Within r²SCAN, TiCoH₄ (space group #141) is found to have a magnetic moment per atom of 0.0 μB per atom.
Ho₂S₃ (holmium(III) sulfide) (space group #182) was studied in r²SCAN (remark: 4f moments left out), where its magnetic moment per atom equals 0.0 μB per atom.
Cs₂FeCrS₄ (space group #5) was studied in r2SCAN+rVV10 (remark: the magnetic order is undecided), where its magnetic moment per atom equals 0.0 μB per atom.
CdMnOF₂ (space group #2) was studied in r2SCAN+U, where its magnetic moment per atom equals 0.0 μB per atom.
Ni₂O₃ (nickel(III) oxide) (space group #206) was studied in r2SCAN+U, where its magnetic moment per atom equals 0.4 μB per atom.
TiVO3 (space group R-3) was studied in r2SCAN+rVV10, where its magnetic moment per atom equals 0.0 μB per atom.
Within r²SCAN, Na₃BiO₄ (space group #12) is found to have a magnetic moment per atom of 0.0 μB per atom.
Within r²SCAN, RbLuTe₂ (space group #194) is found to have a magnetic moment per atom of 0.0 μB per atom.
Li₃BeH₅ (space group #215) was studied in r²SCAN, where its magnetic moment per atom equals 0.0 μB per atom.
Within r²SCAN, Gd2Fe6Be11 (space group R-3m) is found to have a magnetic moment per atom of 0.1 μB per atom.
Cs₂LiAlF₆ (space group #225) was studied in r2SCAN0, where its magnetic moment per atom equals 0.0 μB per atom.
RbLuAlF₇ (space group #63) was studied in r²SCAN, where its magnetic moment per atom equals 0.0 μB per atom.
Fe(SO₄)F₂ (space group #85) was studied in r2SCAN+U, where its magnetic moment per atom equals 0.0 μB per atom.
CrF2 (space group P21/c) was studied in r²SCAN, where its magnetic moment per atom equals 1.3 μB per atom.
Within PBE, TiFe₆Co₃ (space group #47) is found to have a magnetic moment per atom of 1.9 μB per atom.
Ca₃PtI₄ (space group #164) was studied in r2SCAN+rVV10, where its magnetic moment per atom equals 0.0 μB per atom.
CsBeSbAs (space group I4/mmm) was studied in PBE, where its magnetic moment per atom equals 0.0 μB per atom.
Within r²SCAN, FeRh₈ (space group #139) is found to have a magnetic moment per atom of 0.2 μB per atom.
Within r2SCAN+U, SrMnF6 (space group R-3m) is found to have a magnetic moment per atom of 0.4 μB per atom.
MgSiAs₂ (magnesium silicon arsenide) (space group #4) was studied in r²SCAN, where its magnetic moment per atom equals 0.0 μB per atom.
ScCoSi₃ (space group #65) was studied in r²SCAN, where its magnetic moment per atom equals 0.0 μB per atom.
Bi₂O₂Se (bismuth oxyselenide) (space group #139) was studied in vdW-DF-cx, where its magnetic moment per atom equals 0.0 μB per atom.
Within PBE, Li₂CuGe (space group #216) is found to have a magnetic moment per atom of 0.0 μB per atom.
Within HSEsol, Mg2SiSe4 (space group Pmn21) is found to have a magnetic moment per atom of 0.0 μB per atom.